We ran r2SCAN on HfZr2TaN in P4/mmm and found that its interband imaginary permittivity ε″ at 3 eV is 15 and its interband imaginary permittivity ε″ at 5 eV is 7.3.
When Rh₂LiSi₂ in P4/mbm is calculated with r2SCAN, the interband imaginary permittivity ε″ at 0.5 eV is 32, the interband imaginary permittivity ε″ at 0.75 eV is 25, the interband imaginary permittivity ε″ at 1 eV is 22, the interband imaginary permittivity ε″ at 1.25 eV is 20, the interband imaginary permittivity ε″ at 1.5 eV is 20 and the interband imaginary permittivity ε″ at 2 eV is 11.
When Cu₄Mg₅ in C2/m is calculated with r2SCAN, the interband imaginary permittivity ε″ at 3 eV is 7.0 and the interband imaginary permittivity ε″ at 5 eV is 2.7.
When RuHfSr₂O₆ in Fm3̄m is calculated with r2SCAN, the interband imaginary permittivity ε″ at 0.5 eV is 1.2, the interband imaginary permittivity ε″ at 0.75 eV is 0.27, the interband imaginary permittivity ε″ at 1 eV is 0.06, the interband imaginary permittivity ε″ at 1.25 eV is 0.01, the interband imaginary permittivity ε″ at 1.5 eV is 0.00 and the interband imaginary permittivity ε″ at 2 eV is 0.00.
We ran r2SCAN on Mg14CuAl in P-6m2 and found that its interband imaginary permittivity ε″ at 3 eV is 3.5 and its interband imaginary permittivity ε″ at 5 eV is 0.72.
When Pd₆Sc₅Y in Cmmm is calculated with r2SCAN, the interband imaginary permittivity ε″ at 0.5 eV is 12, the interband imaginary permittivity ε″ at 0.75 eV is 6.9, the interband imaginary permittivity ε″ at 1 eV is 14, the interband imaginary permittivity ε″ at 1.25 eV is 15, the interband imaginary permittivity ε″ at 1.5 eV is 8.2 and the interband imaginary permittivity ε″ at 2 eV is 5.3.
When SnIn₂ZnBa in Imm2 is calculated with r2SCAN, the interband imaginary permittivity ε″ at 0.5 eV is 83, the interband imaginary permittivity ε″ at 0.75 eV is 41, the interband imaginary permittivity ε″ at 1 eV is 28, the interband imaginary permittivity ε″ at 1.25 eV is 25, the interband imaginary permittivity ε″ at 1.5 eV is 28 and the interband imaginary permittivity ε″ at 2 eV is 23.
We ran r2SCAN on InPd₄Sc₂Y in R3̄m and found that its interband imaginary permittivity ε″ at 0.5 eV is 89, its interband imaginary permittivity ε″ at 0.75 eV is 45, its interband imaginary permittivity ε″ at 1 eV is 27, its interband imaginary permittivity ε″ at 1.25 eV is 16, its interband imaginary permittivity ε″ at 1.5 eV is 12 and its interband imaginary permittivity ε″ at 2 eV is 7.7.